DFT results

Ti₅O (311) (C2/c), slab: large by RPBE -> adsorption energy of CO by RPBE -3.50 eV
ordered Hf₂In₂.₅Al₀.₅ (001) (C2/m) by r²SCAN+rVV10 -> surface energy 1.0 J/m²
TiSc₂O₅ (Cmcm) by HSE06 -> least vertical distance from the electrons' band to the next, near its edge, in HSE06, up to 5 eV 0.00 eV
Bi₂Ba₄O (I4mm), tellurium atom occupying a bismuth lattice site by a hydrogen-like model (on r²SCAN+rVV10's band mass) (remark: a hydrogen-like estimate) -> defect's donor level by HSE06, below the conduction-band bottom 0.01 eV, defect's deepest level by HSE06, from the nearer band edge 0.01 eV
stannite CuZn2InS4 (I-42m) by r2SCAN -> formation energy -0.8 eV per atom
CuGeON (Pmc21), no spin by r²SCANh -> volume 13 Å³ per atom
Bi₂NiHf₆ (112̄1) (P6̄2m), spin polarization neglected by r2SCAN -> surface energy 1.6 J/m²
InPd₃Zr₈ (P4/mmm) by r2SCAN -> bulk modulus 120 GPa
SnAg₂BaTe₄ (I222) by r2SCAN -> density 5.86 g/cm³, energy above competing phases 22 meV/atom, cohesive energy 3.17 eV/atom
Mg₄Cu₈BiGe₄Te₁₅ (Cm) by HSEsol -> density 5.64 g/cm³, energy above competing phases 58 meV/atom
ThBa₆O₈ (Fm3̄m) by HSE06 -> volume 22 Å³ per atom
Mg2Sn2Sb3P (C2), (100) surface by r²SCAN+rVV10 -> surface energy 0.7 J/m²
Be₁₆ZrGe₇Si₈P₃₂ (I4̄) by r²SCANh -> formation energy -0.4 eV per atom
HgP2 (P43212) by r2SCAN -> electronic permittivity by r2SCAN 11.86
MnAl7W12O48 (P1) by r2SCAN -> density 5.12 g/cm³, energy above competing phases 19 meV/atom, cohesive energy 6.37 eV/atom
In₇Sb₂₄AsS₄₈ (Cm) by HSE06+D3 -> formation energy -0.3 eV per atom
fluorite-type SrCl2 (Fm-3m) by r²SCAN+rVV10 -> formation energy -2.9 eV per atom; vs measured: formation enthalpy -828.85 kJ/mol (alpha, single crystal, 298.15 K, solution calorimetry)
Rh₃Y₂Ge (R3̄m) by r2SCAN -> volume 18 Å³ per atom
V6CoIr (Pm-3) by r2SCAN -> volume 13 Å³ per atom
Pt₃Pd₂La (P6/mmm) by LDA -> density 14.66 g/cm³, energy above competing phases -9 meV/atom, states at Fermi level 0.70 per eV per atom
Zr3AsTe3 (P63/m) by r2SCAN -> density 5.94 g/cm³, energy above competing phases 5 meV/atom, cohesive energy 4.97 eV/atom, states at Fermi level 0.54 per eV per atom
ThFe2Al (Pmma) by r2SCAN -> bulk modulus 92 GPa
Cu₁₆LuGd₁₅O₄₈ (101̄4) (R3) by r2SCAN -> surface energy 1.2 J/m²
MnW₇P₁₆O₅₆ (P1̄) by r²SCAN+U -> shear modulus 42 GPa, Young's modulus 102 GPa
Ta2N (P-31m), dilute V solute by r2SCAN -> heat of solution of V -0.19 eV, heat of solution of V at saturation 0.29 eV, change of volume by one atom of V -3.7 Å³
La2InSi2 (Pbam) by r²SCAN+rVV10 -> magnetic moment 0.0 μB per atom
face-centered cubic elemental tin by r2SCAN -> magnetic moment 0.0 μB per atom
Cu₄USi₂ (Cmmm) by r2SCAN -> volume 15 Å³ per atom
calcium polonide (CaPo) (Fm3̄m) by r2SCAN -> density 5.92 g/cm³, energy above competing phases -428 meV/atom, cohesive energy 3.77 eV/atom; vs measured: density 6.04 g/cm³ (halite type)
garnet-type In₂Ca₃Ge₃O₁₂ by DD-r²SCANH with spin-orbit coupling -> calculated band gap 6.0 eV
wurtzite InP (P63mc), Zn on In's site by the study of a defect (r²SCAN, against HSE06's band edges) -> defect's formation energy in mid-gap, under the growth that favours it 0.31 eV
Ac3Rh2 (R-3) by r2SCAN -> magnetic moment 0.0 μB per atom